{"formula": "Pb3ZnCa5 (10-10)", "sg": "P63/mcm, no. 193", "case": "d_slab = 8.1 Å", "xc": "DFT-r2SCAN", "mean nearest-neighbour distance [angstrom]": 3.207, "film thickness measured between the outermost atomic centers [angstrom]": 6.259, "shortest nearest-neighbor distance [angstrom]": 3.106}
{"formula": "SrBaNaO6I", "sg": "F-43m, no. 216", "xc": "MACE-MPA-0 (machine-learned potential)", "B_0 [GPa]": 78}
{"formula": "SrPtAgGa2", "sg": "P4/nmm", "case": "(100) surface, 4.4 Å film", "xc": "DFT-r2SCAN", "DOS within ~0.2 eV of E_F [states/eV per atom]": 0.526}
{"formula": "NbNiGe", "sg": "Pnma", "xc": "WC", "computed electronic band gap [eV]": 0.00}
{"formula": "NbHf4C2N3", "sg": "Cm, no. 8", "xc": "DFT-PBEsol", "computed electronic band gap [eV]": 0.00}
{"formula": "Bi2SnPd6", "sg": "Cm, no. 8", "case": "Al dopant on a Sn site (AlSn), 1 of 4 replaced", "xc": "PBEsol+DMFT", "highest long-lived on-site d-electron moment in the paramagnetic (PM) phase [Bohr magnetons]": 0.018, "maximum equal-time d-shell moment [Bohr magnetons]": 0.699}
{"formula": "Mo3TiS7Te", "sg": "P3m1, no. 156", "case": "neutral vacancy on the S sublattice (VS) (site 5 of 7), calculated in a cell of 36 atoms", "xc": "DFT-HSE06", "DOS within ~0.4 eV of E_F [states/eV per atom]": 0.190, "spin polarisation near the Fermi level [%]": 30.46, "total magnetization of the cell [Bohr magnetons]": 1.875, "maximum spin magnetic moment on a single atom [Bohr magnetons]": 0.525}
{"formula": "HfMoN", "sg": "P3m1", "case": "neutral Hf vacancy, 27-atom cell, from the pure elements", "xc": "PET-OMAD-S (machine-learned potential)", "formation energy E_f [eV]": 2.94}
{"formula": "K2W2O7 (dipotassium ditungstate)", "sg": "P21/c, no. 14", "case": "(010) slab, d_slab = 13.7 Å", "xc": "DFT-PBEsol", "electron affinity χ [eV]": 3.41}
{"formula": "In2Pd4Ti3 (10-10)", "sg": "P-3m1, no. 164", "case": "d_slab = 7.7 Å", "xc": "DFT-HSE06", "remark": "doubtful: it includes the strain energy of another functional's geometry", "specific surface energy [J/m^2]": 1.55}
{"formula": "RuRb2I6 (111)", "sg": "Fm-3m, no. 225", "case": "d_slab = 19.1 Å", "xc": "DFT-r2SCAN", "work function [eV]": 5.46}
{"formula": "Mo5Ta4 (110)", "sg": "I4/mmm, no. 139", "case": "d_slab = 13.6 Å", "xc": "DFT-r2SCAN", "work function [eV]": 4.67}
{"formula": "Sc5Bi4Te", "sg": "I4/m", "case": "(100) surface, 9.3 Å film", "xc": "HISS", "work function [eV]": 3.71}
{"formula": "FeNaGe2O6 (001)", "sg": "C2/c, no. 15", "case": "d_slab = 10.5 Å", "xc": "DFT-r2SCAN", "remark": "not the ground state", "mean nearest-neighbour distance [angstrom]": 1.791, "film thickness measured between the outermost atomic centers [angstrom]": 10.51, "shortest nearest-neighbor distance [angstrom]": 1.664}
{"formula": "Al3CuTi4", "sg": "P4/mmm, no. 123", "case": "Ge dopant on an Al site (GeAl) (site 2 of 2), 1 of 12 replaced", "xc": "BEEF-vdW", "DOS within ~0.4 eV of E_F [states/eV per atom]": 0.903}
{"formula": "Zr2ZnN", "sg": "R-3m", "case": "Ti substituting for Zr, 1 in 14", "xc": "rev-vdW-DF2", "DOS within ~0.4 eV of E_F [states/eV per atom]": 0.502}
{"formula": "NbMo4Pt2Cu", "sg": "P-4m2", "case": "neutral Nb-on-Pt antisite, 32-atom cell, from the pure elements", "xc": "DFT-PBEsol", "formation energy E_f [eV]": 1.12}
{"formula": "NbRu3", "case": "(0001) film, about 9 Å thick", "xc": "LDA (VWN)", "DOS within ~0.2 eV of E_F [states/eV per atom]": 0.971}
{"formula": "C14 TiZn2", "sg": "P63/mmc", "xc": "DFT-HSE06", "computed electronic band gap [eV]": 0.00}
{"formula": "AgYTeS", "sg": "Cmm2, no. 35", "xc": "DFT (LDA)", "electron effective mass [mₑ]": 0.37}
{"formula": "fergusonite gadolinium orthotantalate (110)", "sg": "C2/c, no. 15", "case": "d_slab = 14.4 Å", "xc": "DFT-r2SCAN", "electron affinity χ [eV]": 1.25}
{"formula": "Mo3Ta4", "sg": "P6/mmm, no. 191", "xc": "HSE12s+SOC", "average volume per atom [Å³/atom]": 17.3}
{"formula": "NbTi4ZrN6", "sg": "P2/m, no. 10", "case": "neutral vacancy on the N sublattice (VN) (site 2 of 4), calculated in a cell of 24 atoms", "xc": "LAK", "DOS within ~0.4 eV of E_F [states/eV per atom]": 0.439}
{"formula": "Ba2GeTe2F2", "sg": "P-4m2, no. 115", "case": "S dopant on a Te site (STe), 1 of 8 replaced", "xc": "DFT-r2SCAN", "a-axis length [angstrom]": 4.456, "c [angstrom]": 10.08, "mean dopant–neighbour distance over the 2 closest atoms [angstrom]": 3.072, "change in cell volume per atom [%]": -2.685}